* SnPb2Ge3 (I-4m2): WC (remark: doubtful: it includes the strain energy of another functional's geometry) E_form 0.20 eV/atom
* Co9Cu5 (P3m1): r²SCAN (remark: doubtful: it includes the strain energy of another functional's geometry) E_form 0.08 eV/atom
* LuReNiAl (F-43m), +3.6% biaxial strain in the (001) plane: PET-MAD-S 1.6 (machine-learned potential) elastic strain energy 23.99 meV/atom, avg. in-plane stress (+ = tension) 6.778 GPa
* SmGdLu2S6 (samarium gadolinium lutetium sulfide) (P2_1/m, no. 11): PBE+U E_form -2.37 eV/atom
* SrCaTi2O6 (strontium calcium titanium oxide) (I-42m, no. 121), under biaxial strain of -1.5% in the (001) plane: optB88-vdW (remark: doubtful) m_e* 0.87 m0
* Ti2NbMoS8 (titanium niobium molybdenum sulfide) (C2/m, no. 12), under biaxial strain of +0.5% in the (100) plane: GGA-PBE average DOS within approximately ±0.4 eV of the Fermi level 0.473 states/eV per atom
* MgSnO2 (magnesium tin oxide) (P4/nmm, no. 129): HSE calculated band gap 2.79 eV
* Mg2ZnO3 (magnesium zinc oxide) (P-3m1, no. 164), uniaxial [0001] strain of +2%: rigid-ion Morse (force field) elastic strain energy 3.222 meV/atom, uniaxial stress (+ tensile, − compressive) 5.567 GPa